Formula  Case  Theory  Remark  Intrinsic coercive field from the path's steepest slope (forward) [MV/cm]  Intrinsic coercive field from the path's steepest slope (backward) [MV/cm]
w-Al0.75Sc0.25N:(Hf,C) with Hf substituting 4.17% of cations and C substituting 4.17% of anions  stress-free, one quasi-random Al34Sc12Hf2C2N46 cell, uniform polarization reversal through the layered hexagonal structure  r2SCAN+rVV10  this method missed its lab check; real films switch at far lower fields  14.4  15.1
polar orthorhombic (Pca21) Hf0.5Zr0.5O2 with Y on 6.25% of the cation sites and Ta on 6.25% of the cation sites  (001) film at +2% biaxial strain, one quasi-random Hf14Zr14Y2Ta2O64 cell, uniform polarization reversal with the polar and spacer layers swapping roles  r2SCAN  the same calculation in r2SCAN+rVV10 missed its lab check; real films switch at far lower fields  27.1  23.8